First-principles data

| Compound | Space group | Case | Functional | Remark | A_iso(¹⁷⁷Hf) [MHz] | ¹⁷⁷Hf dipolar HFC A_dip (A∥ = A_iso + 2A_dip) [MHz] |
|---|---|---|---|---|---|---|
| monoclinic hafnia | P2_1/c, No. 14 | interstitial H atom neighboring a Ti substitutional on Hf, charge 0, spin 1/2, about C1 symmetry, nucleus: Hf with 7 O at 2.05 to 2.25 Å, 3.4 Å from the atom with the most spin | r²SCAN on HSE06 geometries | hardly checked against measurements for such a metal; the isotropic part lacks core polarization | 4.67 | 0.13 |
| hafnium orthosilicate | I4_1/amd, No. 141 | missing Si atom, charge -3, spin 1/2, about Cs symmetry, nucleus: Hf with 8 O at 1.97 to 2.42 Å, 2.13 Å from the atom with the most spin | HSE06 | this charge is never the stable one; the isotropic part lacks core polarization | 0.72 | 1.47 |